gaseous GeCl(NH2), name: amidochlorogermanium / ωB97M-V//ωB97X-D3(BJ) / ground-state 2S + 1 value 1
gaseous NF2⁻, anion of: nitrogen difluoride / ωB97M-V//ωB97X-D3(BJ) / ground-state 2S + 1 value 1
gaseous Ta(O)H⁺, cation of: hydridooxotantalum / ωB97M-V//ωB97X-D3(BJ) (remark: a ground state's spin is unsure) / ground-state 2S + 1 value 2
gaseous Sb(SiMe3)⁺, rearranged, cation of: (trimethylsilyl)antimony / ωB97M-V//ωB97X-D3(BJ) / ground-state 2S + 1 value 2
gaseous Si(SiH3)2, name: bis(silyl)silicon / ωB97M-V//ωB97X-D3(BJ) / ground-state 2S + 1 value 1
gaseous Si(SiH3)Cl, name: chloro(silyl)silicon / ωB97M-V//ωB97X-D3(BJ) / ground-state 2S + 1 value 1
gaseous Hf(NMe2)(OMe)⁻, anion of: (dimethylamido)(methoxo)hafnium / ωB97M-V//ωB97X-D3(BJ) (remark: more diffuse functions might bind the anion more) / ground-state 2S + 1 value 2
gaseous Rh(hfac)(C2H4)2, hfac: hexafluoroacetylacetonato / ωB97M-V//PBE0-D3(BJ) / spin multiplicity of the lowest-energy spin state 1
gaseous Pt(MeCp)⁺, cation of: (methylcyclopentadienyl)platinum / ωB97M-V//ωB97X-D3(BJ) / ground-state 2S + 1 value 1
gaseous Te(OH)⁺, cation of: hydroxotellurium / ωB97M-V//ωB97X-D3(BJ) / ground-state 2S + 1 value 3
gaseous MnBr3⁺, rearranged, cation of: manganese tribromide / ωB97M-V//ωB97X-D3(BJ) / ground-state 2S + 1 value 6
gaseous InH(NEt2)⁺, cation of: (diethylamido)hydridoindium / ωB97M-V//ωB97X-D3(BJ) / ground-state 2S + 1 value 1
gaseous InMe(iPr)⁻, anion of: isopropyl(methyl)indium / ωB97M-V//ωB97X-D3(BJ) / ground-state 2S + 1 value 1
gaseous InMe(SMe)⁻, anion of: (methanethiolato)(methyl)indium / ωB97M-V//ωB97X-D3(BJ) / ground-state 2S + 1 value 1
gaseous Ir(OH)3, name: trihydroxoiridium / ωB97M-V//ωB97X-D3(BJ) / ground-state 2S + 1 value 1
gaseous V(NH2)4⁺, cation of: tetraamidovanadium / ωB97M-V//ωB97X-D3(BJ) / ground-state 2S + 1 value 1
gaseous V(OiPr)⁺, cation of: isopropoxovanadium / ωB97M-V//ωB97X-D3(BJ) / ground-state 2S + 1 value 4
gaseous Al(iPr), name: isopropylaluminium / ωB97M-V//ωB97X-D3(BJ) / ground-state 2S + 1 value 1
gaseous Mo(CO)2(N2)⁺, cation of: dicarbonyl(dinitrogen)molybdenum / ωB97M-V//ωB97X-D3(BJ) (remark: a ground state's spin is unsure) / ground-state 2S + 1 value 4
gaseous MnH(CO)⁺, cation of: carbonylhydridomanganese / ωB97M-V//ωB97X-D3(BJ) / ground-state 2S + 1 value 6
gaseous SeMe⁺, cation of: methylselenium / ωB97M-V//ωB97X-D3(BJ) / ground-state 2S + 1 value 3
gaseous PMe⁻, anion of: methylphosphorus / ωB97M-V//ωB97X-D3(BJ) / ground-state 2S + 1 value 2
gaseous WO2H⁺, cation of: hydridodioxotungsten / ωB97M-V//ωB97X-D3(BJ) / ground-state 2S + 1 value 1
gaseous VCl3(NH2) / ωB97M-V//PBE0-D3(BJ) / spin multiplicity of the lowest-energy spin state 2